{"compound": "In3Al2N2P3", "space_group": "R3m", "method": "PET-OMAD-S (machine-learned potential)", "shear modulus (Hill average) [GPa]": 37.58, "Young's modulus (Hill average) [GPa]": 98.85, "elastic constant C11 [GPa]": 145.6, "elastic constant C12 [GPa]": 61.77, "elastic constant C13 [GPa]": 52.06, "elastic constant C33 [GPa]": 181.5}
{"compound": "Rb2AuBr", "space_group": "Cmcm, #63", "method": "PBEsol", "shear modulus (Hill average) [GPa]": 7.12, "Young's modulus (Hill average) [GPa]": 18.16, "Poisson's ratio (Hill average)": 0.275, "longitudinal speed of sound in a polycrystal [km/s]": 2.164, "transverse speed of sound in a polycrystal [km/s]": 1.205}
{"compound": "MoSiC2", "space_group": "P6_3mc, #186", "method": "SevenNet-l3i5 (machine-learned potential)", "shear modulus (Hill average) [GPa]": 64.02, "Young's modulus (Hill average) [GPa]": 178.1, "elastic constant C11 [GPa]": 401.9, "elastic constant C12 [GPa]": 202.1, "elastic constant C13 [GPa]": 196.2, "elastic constant C33 [GPa]": 455.2}
{"compound": "Sc2YN3", "space_group": "Immm, #71", "method": "PBEsol", "shear modulus (Hill average) [GPa]": 145.2, "Young's modulus (Hill average) [GPa]": 348.7, "Poisson's ratio (Hill average)": 0.201, "longitudinal speed of sound in a polycrystal [km/s]": 8.819, "transverse speed of sound in a polycrystal [km/s]": 5.395, "elastic Debye temperature [K]": 769.2}
{"compound": "AgAlSe2O8", "space_group": "C2/m, #12", "method": "PBEsol", "shear modulus (Hill average) [GPa]": 23.53, "Young's modulus (Hill average) [GPa]": 59.64, "Poisson's ratio (Hill average)": 0.267, "longitudinal speed of sound in a polycrystal [km/s]": 4.099, "transverse speed of sound in a polycrystal [km/s]": 2.311}
{"compound": "stannite Cu2HgGeTe4", "method": "PET-OMAD-S (machine-learned potential)", "shear modulus (Hill average) [GPa]": 18.14, "Young's modulus (Hill average) [GPa]": 48.68, "elastic constant C11 [GPa]": 67.20, "elastic constant C12 [GPa]": 45.00, "elastic constant C13 [GPa]": 43.81, "elastic constant C33 [GPa]": 63.51}
{"compound": "KMg2GaO4", "space_group": "I-42m", "method": "PBEsol", "shear modulus (Hill average) [GPa]": 36.47, "Young's modulus (Hill average) [GPa]": 96.36, "elastic constant C11 [GPa]": 192.6, "elastic constant C12 [GPa]": 78.80, "elastic constant C13 [GPa]": 81.10}
{"compound": "HgPb3S2Se2", "space_group": "Pmm2, #25", "method": "PET-OMAD-S (machine-learned potential)", "shear modulus (Hill average) [GPa]": 19.82, "Young's modulus (Hill average) [GPa]": 53.04, "Poisson's ratio (Hill average)": 0.338, "longitudinal speed of sound in a polycrystal [km/s]": 3.096, "transverse speed of sound in a polycrystal [km/s]": 1.531, "elastic Debye temperature [K]": 173.5}